Calculated properties

| formula | symmetry | method | remark | magnetization M [μ_B/atom] |
|---|---|---|---|---|
| tetragonal TcNbPbKO<sub>6</sub> | P4/nmm | DFT-r2SCAN | - | 0.00 |
| cubic Ag<sub>3</sub>OsHo<sub>4</sub> | Im-3m | DFT-r2SCAN | 4f moments left out | 0.00 |
| ZnIn2SnN4 | P-42m | DFT-r2SCAN | - | 0.00 |
| rhombohedral Zr<sub>5</sub>Mg | R-3m | DFT-r2SCAN | - | 0.00 |
| orthorhombic AlP<sub>2</sub>O<sub>5</sub>N | F222 | DFT-r2SCAN | - | 0.00 |
| CaB2 | P6/mmm | DFT-r2SCAN | - | 0.00 |
| monoclinic H<sub>4</sub>POI | Cm | r2SCAN+D4 | - | 0.00 |
| K3FeO4 | Fmm2 | r2SCAN+U | - | 0.00 |
| Cs$_{3}$TaS$_{4}$ | Pnma, No. 62 | r2SCANh | - | 0.00 |
| orthorhombic BiOF (bismuth oxyfluoride) | Cccm | DFT-HSE06 | - | 0.00 |
| rhombohedral WSnBa<sub>2</sub>O<sub>6</sub> | R3 | r2SCANh | - | 0.00 |
| beta-Zn<sub>2</sub>BaP<sub>2</sub> | - | LAK | - | 0.00 |
| Heusler AlMnIr<sub>2</sub> | Fm-3m | DFT-r2SCAN | - | 0.00 |
| CsVMo2O8 | P-3m1 | DFT-r2SCAN | the magnetic order is undecided | 0.17 |
| tetragonal AgLuOTe | P4bm | r2SCAN+D4 | - | 0.00 |
| cubic Nb<sub>5</sub>Ti<sub>3</sub> | Im-3m | DFT-PBE | - | 0.00 |
| tetragonal PH<sub>5</sub>S | P4/nmm | r2SCAN+rVV10 | - | 0.00 |
| Rb3PdH5 | P4/mbm | DFT-r2SCAN | - | 0.00 |
| tetragonal Be<sub>2</sub>CuAsS | P4/nmm | r2SCAN+rVV10 | - | 0.00 |
| tetragonal V<sub>2</sub>BaAs<sub>2</sub> | I4/mmm | DFT-PBEsol | - | 0.00 |
| tetragonal Mn<sub>3</sub>Cs<sub>4</sub>F<sub>12</sub> | I4/mmm | r2SCAN+U | - | 0.00 |
| LiLaSiH | P4/nmm | DFT-r2SCAN | - | 0.00 |
| triclinic InTl<sub>3</sub>As<sub>2</sub> | P-1 | r2SCAN+rVV10 | - | 0.00 |
| tetragonal Np<sub>4</sub>K<sub>2</sub>O<sub>13</sub> | I4/mmm | DFT-r2SCAN | - | 0.00 |